According to r2SCAN+SOC, Pb3ZnSe4 (P4/mmm) has a formation energy of -0.49 eV per atom.

According to rev-vdW-DF2, AlS (R-3m) has a lowest optical phonon at the zone centre (negative if imaginary) of 88.13 cm⁻¹, a mean lattice thermal conductivity at 300 K of 25.56 W/(m K), a lattice thermal conductivity across the c axis at 300 K of 36.97 W/(m K) and a mean lattice thermal conductivity at 300 K with a single isotope of each element of 25.91 W/(m K).

At the CHGNet 0.3.0 (machine-learned potential) level, CsKH2I4 (I422) (at 1 GPa) (remark: without LO-TO splitting) shows a highest zone-center phonon frequency of 336 cm⁻¹.

According to GGA-PBEsol, Cu₄AgAl₅ (P4/mmm) has a volume of 13.7 Å³ per atom.

According to optB88-vdW, ZrV2C (P63/mmc) has a computed band gap of 0.00 eV.

According to DFT-LDA, TiRh₇ (Fm-3m) ((001) in-plane biaxial strain of +2%) has a volume of 13.6 Å³ per atom.

At the HSE06 hybrid DFT level, SrMg₅P₄ (P-3m1) shows a computed band gap of 1.89 eV.

At the WC level, Zn₃AsBrCl₂ (Pm) shows a mean electron effective mass of 0.20 electron masses.

According to DFT-LDA, CsHF (C2/m) (+1.5% [100] uniaxial strain, lateral dimensions fixed) (remark: doubtful: it relaxed to a cell whose proportions differ from the given one's by over 8%) has an energy relative to the unstrained cell of 0.877 meV/atom and a uniaxial stress, positive in tension of 0.870 GPa.

According to AM05, CsLi₂As (R-3m) has a volume of 27.4 Å³ per atom.

According to r2SCAN meta-GGA, Ni₂TaAl₃ (Cmmm) (remark: without LO-TO splitting) has a highest zone-center phonon frequency of 403 cm⁻¹.

According to HSE06 hybrid DFT, Al₃Ru₂ (P-3m1) has a lowest optical phonon at the zone centre (negative if imaginary) of 146.2 cm⁻¹.

According to r2SCAN meta-GGA, Y₃Sc₂Al₂N₇ (R-3m) has a formation energy of -1.70 eV per atom.

At the HSE06 hybrid DFT level, K₂CaCdSb₂ (P-4m2) (+2.4% [100] uniaxial strain, lateral dimensions fixed) (remark: without LO-TO splitting) shows a highest zone-center phonon frequency of 205 cm⁻¹.

According to HSE06 hybrid DFT, TiSi₄C₅ (I-4) ((001) in-plane biaxial strain of +2.4%) has a computed band gap of 2.79 eV.

According to GGA-PBEsol, V3CrRu4 (Im-3m) has a density of states within about 0.2 eV of the Fermi level of 1.186 states/eV per atom, a spin polarisation near the Fermi level of 32.91 % and a largest spin moment on one atom of 2.360 μB.

At the GGA-PBEsol level, TlSe-type InGaTe₂ (I4/mcm) (under biaxial strain of +2% in the (110) plane, other dimensions fixed) (remark: doubtful) shows a lowest optical phonon at the zone centre (negative if imaginary) of -37.79 cm⁻¹.

According to PET-OMat-S (machine-learned potential), HfTiMoCu (P4mm) has a shear modulus (Hill average) of 39.16 GPa, a Young's modulus (Hill average) of 107.1 GPa, an elastic constant C11 of 202.8 GPa, an elastic constant C12 of 118.4 GPa, an elastic constant C13 of 96.99 GPa and an elastic constant C33 of 186.9 GPa.

According to r2SCAN meta-GGA, MgNi₂Ga (P4/mmm) (in the unit cell of MgPt₂Ga) has a net magnetic moment of 0.00 μB per atom.

According to r2SCAN meta-GGA, Ga₅N₂P₃ (R3m) has a lattice constant a of 3.600 Å, a lattice constant c of 44.18 Å, a density of 4.718 g/cm³ and a mean distance to the nearest neighbour of 2.128 Å.

At the vdW-DF2 level, TaPd₂Ni (P4/mmm) (under biaxial strain of -3.6% in the (001) plane, other dimensions fixed) shows a density of states within about 0.2 eV of the Fermi level of 1.760 states/eV per atom, a mean Fermi velocity of 1.656 10⁵ m/s, a spin polarisation near the Fermi level of 16.71 %, a largest spin moment on one atom of 0.211 μB, an energy relative to the unstrained cell of 52.79 meV/atom and a mean in-plane stress, positive in tension of -16.29 GPa.

According to MS-B86bl, cadmoselite (CdSe) (+1.5% [11-20] uniaxial strain, lateral dimensions fixed) has an energy relative to the unstrained cell of 0.956 meV/atom and a uniaxial stress, positive in tension of 1.008 GPa.

According to r2SCAN+D3(BJ)-ATM, wurtzite-stannite Cu₂CdSiS₄ has a formation energy of -0.70 eV per atom.

According to v2-sregTM, V₂AlZn₅ (C222) has a density of states within about 0.2 eV of the Fermi level of 0.460 states/eV per atom, a spin polarisation near the Fermi level of -71.19 % and a largest spin moment on one atom of 1.981 μB.

According to HSE06 hybrid DFT, Nb₃MoRu₂ (Cmmm) has a volume of 15.8 Å³ per atom.

According to MACE-MPA-0+D3(BJ) (machine-learned potential), K2TlTaSe4 (I-42m) has a volume of 30.1 Å³ per atom.

According to MACE-MPA-0 (machine-learned potential), CsZn₄P₂As (P4/mmm) has a formation energy of -0.29 eV per atom.

According to GGA-PBEsol, BaSrNi₄ (Immm) has a formation energy of 0.09 eV per atom.

According to r2SCAN meta-GGA, MoOBr₂I₂ (C2/m) has a density of states within about 0.2 eV of the Fermi level of 0.271 states/eV per atom.

At the DFT-LDA level, ZrGe (Cmcm) (on the lattice of ZrSi) shows a lowest optical phonon at the zone centre (negative if imaginary) of 112.3 cm⁻¹.

According to DFT-LDA, La3AuGa2 (P4/mmm) (-1.5% biaxial strain in the (001) plane) has a density of states within about 0.2 eV of the Fermi level of 0.877 states/eV per atom, an energy relative to the unstrained cell of 2.393 meV/atom and a mean in-plane stress, positive in tension of -0.669 GPa.

At the r2SCAN meta-GGA level, Ag₄Al₃ (Immm) ((001) in-plane biaxial strain of +2%) shows a density of states within about 0.2 eV of the Fermi level of 0.264 states/eV per atom, an energy relative to the unstrained cell of 6.260 meV/atom and a mean in-plane stress, positive in tension of 3.040 GPa.